Within r2SCAN+rVV10, a Cr adatom on Ru(10-10) (remark: this method missed its lab check on metal adatoms; the slab's magnetism may be an artefact) is found to have an adsorption energy referenced to the isolated gas-phase atom (negative if bound) of -3.643 eV.
Within PBEsol ΔSCF on r2SCAN+rVV10 geometries, a Cl atom (bonded to Mo; Cl-Mo 2.28 Å) of intact adsorbed MoOCl4 on clean monoclinic ZrO₂(-111) slab (θ = 0.75 nm⁻²) (remark: its lab check passed, but had no case like this; partly dissociated, with a bond stretched by over 18%) is found to have a BE(Cl 2p3/2) relative to E_vac of the surface prior to adsorption (single-line experimental calibration) of 204.08 eV.
Within HSE06-D3(BJ)//r2SCAN+rVV10, the etch step (*O)SiF3 + ClF3(g) → *OClF2 + SiF4(g) (ClF3 breaking the last Si-O back bond; once the site has reacted with 1 HF) on α-quartz SiO2(0001) with 9.7 geminal silanols per nm² (1.44 nm² cell) (remark: not checked against measurements) is found to have an E_ads = E(surface + reactant) − E(surface) − E(reactant) of -0.33 eV, an E(separated products) − E(separated reactants) of 0.35 eV, a reaction energy from separated reactants to separated products at the most favorable site found of -0.28 eV and a reaction energy from separated reactants to adsorbed products of 0.03 eV.
Within DD-PBE0 on HSE06 geometries, a Zn–Pt defect pair (Zn(Si)–Pt(Si)) in Si-I (charge -1, spin 1/2, about Cs symmetry, nucleus: Pt with 3 Si at 2.32 to 2.34 Å and 1 Zn at 2.54 Å, part of the defect and with the most spin) (remark: transition-metal guests' couplings missed their lab check; sensitive to the k-mesh; rough, as it's sensitive to the k-mesh; the orbital term is left out, and may be large) is found to have an anisotropic ¹⁹⁵Pt hyperfine coupling constant b (A∥ = a + 2b) of 223 MHz.
A Fe atom occupying an As lattice site (Fe(As)) in α-As₂Te₃ [#12] (at the 4i position with 6 Te nearest neighbours at 2.88 Å on average) was studied in DD-RSH-CAM (remark: this charge state isn't settled), where its shortest Fe–Te separation, defect charge 0 equals 2.75 angstrom, its Fe dopant offset from the lattice site at q = 0 equals 0.11 angstrom, its shortest Fe–Te separation, defect charge -1 equals 2.81 angstrom and its Fe dopant offset from the lattice site at q = -1 equals 0.10 angstrom.
Within r2SCAN meta-GGA, an O atom (bonded to 1 In, 2 Ga and 1 Zn at 1.86 to 2.14 Å) in amorphous In-Ga-Zn oxide (In:Ga:Zn = 2:1:1) (defect-free, quenched sample 8) (remark: such values missed their lab check; a learned potential made the glass) is found to have a ¹⁷O C_Q of 2.64 MHz and an electric field gradient asymmetry parameter of 0.63.
an extra Au atom in fluorosilicate glass (SiOF) with 7% F (charge +3, Fermi level at mid-gap, mean over cells' lowest sites) was studied in r2SCAN meta-GGA (remark: not checked against measurements; the glass is a bond-switching model; charge or spin leaves the guest in some cells; an electronic state is unsure), where its formation energy in the Au-rich limit (bulk Au reference) equals 12.25 eV and its solution energy referenced to the isolated Au atom equals 8.83 eV.
the C vacancy-H complex in the near-interface region of SiO₂ on polar faces of 4H-SiC (4H-SiC(0001) Si-face/SiO₂, interface no. 1, 3.8 Å on the semiconductor side) was studied in HISS (remark: one site in one model; not checked against measurements), where its binding energy of H relative to a free H atom (positive if bound), charge state +2 before and after binding equals 1.96 eV, its binding energy of H relative to a free H atom (positive if bound), charge state +1 before and after binding equals 2.77 eV, its binding energy of H relative to a free H atom (positive if bound), charge state 0 before and after binding equals 2.49 eV, its Eb(H) (free-atom reference, EF = EV of 4H-SiC, positive if bound) equals 2.92 eV and its energy gain on capture of a neutral H atom from vacuum (Fermi level at the centre of the 4H-SiC gap, positive if exothermic) equals 2.76 eV.
A C–Ti defect pair (Cᵢ–Ti(Si)) in 4H-SiC [#186] (4H polytype, charge -1, spin 1/2, on the quasi-cubic site of Si, about Cs symmetry, nucleus: Si with 4 C at 1.80 to 1.90 Å, 2.62 Å from the atom with the most spin, mean of 2 alike) was studied in r2SCAN on HSE06 geometries (remark: the isotropic part lacks core polarization), where its isotropic part of the ²⁹Si hyperfine tensor equals -143 MHz and its ²⁹Si anisotropic HFCC A_aniso (A∥ = A_iso + 2A_aniso) equals -8.89 MHz.
Within PBE0-D3(BJ)/SMD//B3LYP-D4, the aqueous cleavage of the Si-N bond of Si(SiH3)3-NHSiH3 (a cluster model of silicon-rich nitride) by water (+3 explicit H2O, pure H2O, associative) (remark: this method missed its lab check; in ωB97M-V/SMD it lies below a neighboring minimum, so is no barrier from that side) is found to have a first transition-state Gibbs energy referenced to infinitely separated reactants (silicon–oxygen bond formation and 2 hydrogen transfers, 25 °C) of 93.4 kJ/mol and a G_rel of transition state 2 (H transfer and Si–N bond rupture, 25 °C, zero at the isolated reactants) of 88.6 kJ/mol.
A Zn atom (neighbours O at 1.94, 1.96 and 2.00 Å; H at 1.62 Å; nearest metal Zn at 3.11 Å; 1.62 Å from the defect) at interstitial H (charge -1; as H on metal; nearest metals Zn at 1.6 Å, Zn at 1.9 Å, In at 2.2 Å, Zn at 3.0 Å and Zn at 3.1 Å) in a-In-Zn-O (cation ratio In:Zn = 1:3) was studied in LAK ΔSCF on r2SCAN geometries (remark: not checked against measurements; a learned potential made the glass; usually not the lowest form at this charge; without the cell's charged background, about 0.2 eV higher per unit of positive charge), where its zinc 2p core-level binding energy minus its mean value in the film without defects equals -0.08 eV.
An O atom (bonded to 2 Ga and 1 Zn; 3.87 Å from the defect) at an O vacancy (charge +2; the missing O was bonded to 3 Ga; nearest metals Ga at 1.9 Å, Ga at 2.1 Å, Ga at 2.4 Å, Ga at 3.3 Å and Ga at 3.3 Å) in amorphous In-Ga-Zn-O (In:Ga:Zn = 1:3:2) was studied in r2SCAN meta-GGA (remark: not checked against measurements; a learned potential made the glass; includes a lasting rearrangement of the glass; without the cell's charged background, about 0.2 eV higher per unit of positive charge; with the core hole its sign may differ), where its ΔEB(O 1s, initial state) with respect to the pristine-film O average equals -0.04 eV and its defect-induced initial-state shift in the O 1s binding energy of the same atom equals -0.56 eV.